With transition-state theory on r2SCAN+rVV10, we obtain for a single Mg adatom at a close-packed step on vicinal W(110) (remark: this method missed its lab check on barriers; the slab's magnetism may be an artefact) a rate constant k(25 °C) per path for descent of the step by hopping of 280 s⁻¹, a rate constant k(100 °C) per path for descent of the step by hopping of 31000 s⁻¹, a rate constant k(250 °C) per path for descent of the step by hopping of 6.5e+06 s⁻¹ and a rate constant k(400 °C) per path for descent of the step by hopping of 1.3e+08 s⁻¹.